First-principles data

[rev-vdW-DF2//r²SCAN+rVV10] clean C54-TiSi₂(001), reaction BuSH → C4H9S* + H* (by C-H scission; BuSH = butanethiol), 1.57 nm² cell (remark: not checked against measurements; other bonds change too; the slab has a lower form): reaction energy with the products still adsorbed, referenced to the separated reactants = -0.59 eV
[RPBE//rev-vdW-DF2] surface reaction CH₂CHCH* → CHCHCH* + H* on the Ni-terminated δ-Ni₂Si(100) surface (axes b < a < c) (remark: not checked against measurements): ΔEr (each adsorbed species calculated separately) = 0.14 eV